Simulation summary

Co3NiAg2Al6 (space group I4mm, No. 107) / DFT (r2SCAN) / Poisson's ratio from the Hill-averaged bulk and shear moduli: 0.271 / longitudinal wave speed cL in a polycrystal: 6.133 km/s / polycrystalline shear wave velocity: 3.438 km/s / Debye characteristic temperature from elastic data: 483.3 K
Fr2NaInF6 (space group Fm-3m, No. 225) / DFT (PBEsol) / Poisson's ratio from the Hill-averaged bulk and shear moduli: 0.288 / longitudinal wave speed cL in a polycrystal: 3.073 km/s / polycrystalline shear wave velocity: 1.676 km/s / Debye characteristic temperature from elastic data: 211.7 K
Zr2MoGe2 (space group P4/mbm, No. 127) / DFT (PBEsol) / Poisson's ratio from the Hill-averaged bulk and shear moduli: 0.257
Cs2MgBr2Cl2 (space group I4/mmm, No. 139) / hybrid DFT (HSE06) (remark: doubtful) / Poisson's ratio from the Hill-averaged bulk and shear moduli: 0.292 / polycrystalline shear wave velocity: 1.492 km/s / Debye characteristic temperature from elastic data: 152.6 K
Sr2UNiO6 (space group Fm-3m, No. 225) / DFT (PBEsol) / Poisson's ratio from the Hill-averaged bulk and shear moduli: 0.337 / longitudinal wave speed cL in a polycrystal: 5.386 km/s / polycrystalline shear wave velocity: 2.672 km/s / Debye characteristic temperature from elastic data: 376.7 K
Sr3GaO (space group Pm-3m) / DFT (PBEsol) / Poisson's ratio from the Hill-averaged bulk and shear moduli: 0.277 / longitudinal wave speed cL in a polycrystal: 4.040 km/s / polycrystalline shear wave velocity: 2.244 km/s / Debye characteristic temperature from elastic data: 251.1 K
YPb3 (space group Pm-3m, No. 221) / DFT (r2SCAN) / Poisson's ratio from the Hill-averaged bulk and shear moduli: 0.402
LaPdSi (space group P213) / hybrid DFT (HSE06) / Poisson's ratio from the Hill-averaged bulk and shear moduli: 0.364
Mn2AlGaGe2 (space group Imma, No. 74) / DFT (r2SCAN) / Poisson's ratio from the Hill-averaged bulk and shear moduli: 0.213 / longitudinal wave speed cL in a polycrystal: 5.343 km/s / polycrystalline shear wave velocity: 3.227 km/s / Debye characteristic temperature from elastic data: 430.9 K
Cr2Pd3Pt3 (space group Fmmm) / DFT (LDA) / Poisson's ratio from the Hill-averaged bulk and shear moduli: 0.310 / longitudinal wave speed cL in a polycrystal: 5.184 km/s / polycrystalline shear wave velocity: 2.721 km/s / Debye characteristic temperature from elastic data: 377.3 K
Fr2WBr6 (space group Fm-3m, No. 225) / DFT (PBEsol) / Poisson's ratio from the Hill-averaged bulk and shear moduli: 0.282 / longitudinal wave speed cL in a polycrystal: 1.800 km/s / polycrystalline shear wave velocity: 0.992 km/s / Debye characteristic temperature from elastic data: 101.7 K
MnPdPt3Zn3 (space group Pmmm, No. 47) / DFT (r2SCAN) / Poisson's ratio from the Hill-averaged bulk and shear moduli: 0.326 / longitudinal wave speed cL in a polycrystal: 4.502 km/s / polycrystalline shear wave velocity: 2.288 km/s / Debye characteristic temperature from elastic data: 314.5 K
chalcopyrite AgAlS2 (space group I-42d) / DFT (r2SCAN) (remark: doubtful) / Poisson's ratio from the Hill-averaged bulk and shear moduli: 0.368 / polycrystalline shear wave velocity: 2.293 km/s / Debye characteristic temperature from elastic data: 278.1 K
Ta5VCrGa (space group Pmm2, No. 25) / DFT (r2SCAN) (remark: doubtful) / Poisson's ratio from the Hill-averaged bulk and shear moduli: 0.276 / longitudinal wave speed cL in a polycrystal: 4.743 km/s / polycrystalline shear wave velocity: 2.638 km/s / Debye characteristic temperature from elastic data: 343.1 K
PtCoCu2 (space group I-4m2, No. 119) / DFT (PBEsol) / Poisson's ratio from the Hill-averaged bulk and shear moduli: 0.345 / longitudinal wave speed cL in a polycrystal: 4.845 km/s / polycrystalline shear wave velocity: 2.357 km/s / Debye characteristic temperature from elastic data: 342.8 K
Li8ZnCdN4 (space group P2/m) / DFT (PBEsol) / Poisson's ratio from the Hill-averaged bulk and shear moduli: 0.233 / longitudinal wave speed cL in a polycrystal: 6.231 km/s / polycrystalline shear wave velocity: 3.676 km/s / Debye characteristic temperature from elastic data: 552.9 K